Simulation summary

Ge2 La1 Mn1 Pd1 in I-4m2 was studied in BEEF-vdW, where its net magnetic moment μ equals 0.78 μB/atom.